BaLaTi2O5 [P4/mmm, tetragonal] by PBEsol+DMFT => highest long-lived on-site d-electron moment in the paramagnetic (PM) phase 0.190 μB, maximum instantaneous local moment of a d shell 1.336 μB, quasi-particle mass in units of the bare band mass 1.339
Fe6Si [R-3m, rhombohedral], at 5 GPa by PBEsol+DMFT => highest long-lived on-site d-electron moment in the paramagnetic (PM) phase 2.010 μB, maximum instantaneous local moment of a d shell 2.417 μB
MoPdPt [Cmmm, orthorhombic] by PBEsol+DMFT => highest long-lived on-site d-electron moment in the paramagnetic (PM) phase 0.138 μB, maximum instantaneous local moment of a d shell 1.791 μB, quasi-particle mass in units of the bare band mass 1.098
FeBiO4 [I41/a, tetragonal], at 6 GPa by PBEsol+DMFT => highest long-lived on-site d-electron moment in the paramagnetic (PM) phase 3.231 μB, maximum instantaneous local moment of a d shell 3.481 μB
GdRhGa [C2/m, monoclinic] by PBEsol+DMFT => highest long-lived on-site d-electron moment in the paramagnetic (PM) phase 0.030 μB, maximum instantaneous local moment of a d shell 1.182 μB, quasi-particle mass in units of the bare band mass 1.033
Ti6PtAl2 [P-62m, hexagonal] by PBEsol+DMFT => highest long-lived on-site d-electron moment in the paramagnetic (PM) phase 0.221 μB, maximum instantaneous local moment of a d shell 1.676 μB, quasi-particle mass in units of the bare band mass 1.227
hexagonal niobium diboride by PBEsol+DMFT => highest long-lived on-site d-electron moment in the paramagnetic (PM) phase 0.056 μB, maximum instantaneous local moment of a d shell 1.677 μB, quasi-particle mass in units of the bare band mass 1.064
Zr6PdSe2 [P-62m, hexagonal], at 5 GPa by PBEsol+DMFT => highest long-lived on-site d-electron moment in the paramagnetic (PM) phase 0.032 μB, maximum instantaneous local moment of a d shell 0.898 μB, quasi-particle mass in units of the bare band mass 1.003
Rh21CoPt2 [Immm, orthorhombic] by PBEsol+DMFT => highest long-lived on-site d-electron moment in the paramagnetic (PM) phase 1.168 μB, maximum instantaneous local moment of a d shell 1.831 μB, quasi-particle mass in units of the bare band mass 1.374
NiZn2O4 [Imma], -2.25% biaxial strain in the (010) plane, other dimensions held by PBEsol+DMFT => highest long-lived on-site d-electron moment in the paramagnetic (PM) phase 0.323 μB, maximum instantaneous local moment of a d shell 1.232 μB, quasi-particle mass in units of the bare band mass 1.268
MoZrTi2O8 [P422, tetragonal], at 3 GPa by PBEsol+DMFT => highest long-lived on-site d-electron moment in the paramagnetic (PM) phase 1.798 μB, maximum instantaneous local moment of a d shell 2.152 μB
CaTiIrGa [F-43m, cubic] by PBEsol+DMFT => highest long-lived on-site d-electron moment in the paramagnetic (PM) phase 0.040 μB, maximum instantaneous local moment of a d shell 1.651 μB
Ti2ZrMoSe8 [C2/m, monoclinic], -1.5% biaxial strain in the (100) plane by PBEsol+DMFT => highest long-lived on-site d-electron moment in the paramagnetic (PM) phase 0.973 μB, maximum instantaneous local moment of a d shell 2.018 μB
CrPt5 [Pm], +1.2% uniaxial strain along [010] by PBEsol+DMFT => highest long-lived on-site d-electron moment in the paramagnetic (PM) phase 3.380 μB, maximum instantaneous local moment of a d shell 3.651 μB
RuPd8 [I4/mmm, tetragonal] by PBEsol+DMFT => highest long-lived on-site d-electron moment in the paramagnetic (PM) phase 1.486 μB, maximum instantaneous local moment of a d shell 2.054 μB
PdCo2PtGe2 [Amm2, orthorhombic], at 4.5 GPa by PBEsol+DMFT => highest long-lived on-site d-electron moment in the paramagnetic (PM) phase 0.683 μB, maximum instantaneous local moment of a d shell 1.519 μB, quasi-particle mass in units of the bare band mass 2.254